DFT results

Task: estimate the r2SCAN+rVV10 shifted to the HSE06 gap result for Cu₂HfBr₆ (R3̄, no. 148).
Answer: static refractive index n(0) 2.16, high-frequency dielectric constant 4.66, refractive index n (λ = 589 nm) 2.28, optical birefringence (λ → ∞) 0.099, birefringence at 589 nm 0.121 and Abbe number 11

Q: What does r2SCAN meta-GGA give for Ag₁₂ZnAl₃ (P4/mmm, no. 123)?
A: The nearest-neighbour spacing d(Ag–Ag) is 2.85 angstrom, the Ag–Al nearest-neighbor distance is 2.85 angstrom and the Ag–Zn nearest-neighbor distance is 2.85 angstrom.

Task: estimate the r2SCAN+U result for Ba₇CoV₆O₂₁Cl₄ (Cmcm, no. 63).
Answer: electric field gradient V_zz at Co 8.23 ×10²¹ V/m², EFG asymmetry parameter η at the Co site 0.43, absolute value of the nuclear quadrupole coupling constant of cobalt 83.5 MHz and maximum cobalt nuclear quadrupole resonance (NQR) frequency 17.6 MHz

Task: estimate the r2SCAN meta-GGA result for TlCd₂InF₈ (P2/m, no. 10).
Answer: mean atomic volume 16 A^3/atom

Q: What does r2SCAN+U+rVV10 shifted to the HSE06 gap give for Mg5FeCl12 (C2/m)?
A: The optical absorption edge at 1 μm⁻¹ (direct transitions only) is 5.28 eV, the theoretical absorption onset energy minus bandgap is 1.52 eV, the optical absorption edge at 10 μm⁻¹ (direct transitions only) is 7.28 eV, the direct absorption coefficient at 589 nm is 0.00 per μm and the ideal solar cell efficiency η (thickness L = 0.5 μm, direct absorption) is 0.0 %.

Q: What does r2SCAN meta-GGA give for Ba2AuAl2 (C2/c)?
A: The Au–Al nearest-neighbor distance is 2.58 angstrom and the Ba–Au nearest-neighbor distance is 3.48 angstrom.

Q: What does r2SCAN meta-GGA give for Sr₂Y₂Sn₂O (I4/mmm, no. 139)?
A: The formation enthalpy is -1.6 eV/atom.

Task: estimate the r2SCAN meta-GGA result for TiMoAl₂ (P4/mmm, no. 123).
Answer: unscreened intraband plasma energy 4.88 eV, lowest unscreened intraband plasma energy over electric-field directions 4.49 eV, lowest plasmon energy 17.35 eV, plasmonic quality factor −ε_1/ε_2 at 633 nm 0.12, total solar absorptance of an opaque surface 38 % and T_vis of a 10 nm film 22 %